Simulation summary

surface reaction NH2(a) → NH(a) + H(a) on Mo(321) at a pre-existing NH coverage of 14.4 nm⁻², slab cell with a surface area of 1.11 nm²
functional: RPBE//rev-vdW-DF2
remark: not checked against measurements; the search may have missed a lower arrangement of the layer
reaction energy with each species adsorbed separately: 0.13 eV

amorphous MgSiO3 network, reaction Mg-O + NH3 → Mg-NH2 + H-O of one molecule with one Mg-O bond, in the reaction product, at one Mg–O bond (1.91 Å) selected for a low-lying transition state, attacked Mg with 5 O neighbours, leaving O with 1 Si and 2 Mg neighbours at 88° and 170° to the bond
functional: r²SCAN+rVV10
remark: a learned potential made the glass; other bonds change too; the attacked bond doesn't fully break
interatomic distance from the attacked Mg center to the leaving-group O: 2.15 angstrom
distance of the molecule's nitrogen atom from the attacked magnesium atom: 2.07 angstrom
distance between the N of the molecule and the transferred H: 3.00 angstrom
distance between the leaving O and the transferred H: 0.99 angstrom

ReAl6 [Cmcm], stoichiometric composition
functional: PBEsol + transition-state theory with r²SCAN vibrations
remark: the same calculation in r2SCAN missed its lab check on diffusion in compounds; a lower path may exist
Arrhenius activation energy of the b-axis net-transport diffusion coefficient (not the tracer one) of Al at 300 °C: 1.80 eV
log₁₀(Db / cm² s⁻¹) for net Al transport at 100 °C (non-tracer): -26.3
log₁₀(Db / cm² s⁻¹) for net Al transport at 300 °C (non-tracer): -17.8
log₁₀(Db / cm² s⁻¹) for net Al transport at 400 °C (non-tracer): -15.4

Ce-doped antipolar orthorhombic Pbca Hf0.5Zr0.5O2 with 6.25% of the cation sites occupied by Ce, polar-phase (001) in-plane lattice, ε∥ = +3%, this phase in its lowest-energy epitaxial orientation, single quasirandom Hf15Zr15Ce2O64 supercell
functional: r²SCAN+rVV10
remark: not checked against measurements
ΔE vs. polar Pca21 film: -19.9 meV per formula unit

the reaction Al(CH3)2(Cp)* → Al(CH3)(Cp)* + CH3* on Al-terminated RuAl(100)
functional: optB88-vdW//rev-vdW-DF2
remark: the same calculation in rev-vdW-DF2 missed its lab check; an adsorbate's ring lies on the surface, and has nearly left its metal
activation energy from the adsorbed reactant: 0.78 eV

bilayer with SnSe2 below and ZrSSe above, AbC BaC stacking, ZrSSe layered S-Zr-Se from the bottom, sites labeled bottom to top, uppercase for anions and lowercase for cations, strained to the same lattice parameter
functional: rev-vdW-DF2
remark: not checked against measurements
calculated bandgap: 0.61 eV

a-InZnO (In:Zn = 1:2), Zn atom (bonded to 4 O; 3.22 Å from the defect) (the higher in coupling of 2 such) at an O vacancy (charge 0; the missing O was bonded to 2 In and 2 Zn; nearest metals In at 1.7 Å, Zn at 2.1 Å, Zn at 2.4 Å, In at 2.6 Å and Zn at 3.2 Å)
functional: r²SCAN
remark: such values missed their lab check; a learned potential made the glass; it may ionize in a larger cell
QCC C_Q for Zn-67: 27.2 MHz
electric-field-gradient (EFG) asymmetry η: 0.62

aqueous [Co(C5HF6O2)(H2O)4]⁺, octahedral, quartet, ligand bound by 2 carbonyl O; ligand, in any protonation state: hexafluoroacetylacetonate
functional: ωB97M-V/SMD//B3LYP-D4 with 12 explicit outer waters
combined IAO charge of all outer-sphere H2O molecules: 0.29 e

AlTa2C [P63/mmc], interstitial silver diffusion
functional: r²SCAN
local magnetic moment on Ag in the most stable configuration: 0 μB
relaxation volume Ω_rel of the lowest-energy state: 14.9 Å^3
d_min(Ag-Al) in the lowest-energy configuration: 2.30 angstrom
d_min(Ag-Ta) in the lowest-energy configuration: 2.85 angstrom

hexagonal molybdenum(IV) telluride, tellurium-site fluorine (F_Te)
functional: r²SCAN+rVV10
unpaired-electron count n_unp at a net charge of +1: 0.0
unpaired-electron count n_unp at a net charge of 0: 1
F site-projected magnetic moment inside the PAW augmentation sphere, defect charge 0: 0.03 μB

In-Ga-Zn oxide (amorphous, 1:2:1 metal atomic ratio), In atom (bonded to 6 O; 2.70 Å from the defect) at interstitial H (charge -1; as a hydroxyl; nearest metals Zn at 2.3 Å, Ga at 2.6 Å, In at 2.7 Å, In at 2.7 Å and In at 2.8 Å)
functional: r²SCAN
remark: such values missed their lab check, which had only other elements; a learned potential made the glass; metals trap two of the electrons, and in HSE06 such forms are almost never as stable as charge +1; includes a lasting rearrangement of the glass
¹¹⁵In C_Q: 220 MHz
electric-field-gradient (EFG) asymmetry η: 0.39

Si2CN4 [Aea2], interstitial Cu, with the pure elements as reservoirs
functional: r²SCAN with HSE06 band edges
remark: a lower state may be missing; not checked against measurements
formation energy with the Fermi level at midgap: 2.23 eV
most stable charge state with the Fermi level at midgap: 1 e

solid Mn(C5H5)(C3H4)(CO)2 (C3H4 has SMILES C=C=C), molecular solid crystallizing in P21/c, primitive cell containing 8 formula units
functional: rev-vdW-DF2
remark: this method missed its lab check on differences between like compounds; this functional's sublimation energies depend on the pseudopotentials
electronic sublimation energy (no vibrational corrections): 90.6 kJ/mol
enthalpy of sublimation at 298 K, estimated as the static sublimation energy minus 2RT: 85.6 kJ/mol
cohesive energy of the crystal relative to unrelaxed molecules: 92.1 kJ/mol
ΔE_relax (isolated molecule, crystal geometry → optimized geometry): -1.5 kJ/mol

GaAl7N8 [Cm], Pd on Al's site, an ordered alloy, on the 2a site with 4 N neighbours at a mean 1.90 Å, in the growth that favours it most, with chemical potentials relative to the elements of -1.05 eV for Pd and -2.23 eV for Al
functional: r²SCAN with HSE06 band edges
remark: the defect may not keep this charge in a larger cell; an unsure finite-size correction; not checked against measurements
E_f(q = +3, EF = E_VBM): 4.74 eV

RuTi [Pm-3m], Na on Ru's site
functional: r²SCAN
remark: not checked against measurements
solution energy of Na relative to bulk Na and bulk Ru: 4.28 eV

CoH(PF3)4 + SiH3N(CH3)2 reaction CoH(PF3)4(g) + 2 SiH3N(CH3)2(g) → CoSi2(s) + 4 PF3(g) + 2 CH3NCH2(g) + 9/2 H2(g)
functional: ωB97M-V with measured sublimation enthalpies and rev-vdW-DF2's formation energy of the solid
remark: this method missed its lab check
ΔH_rxn(298 K): 1.93 eV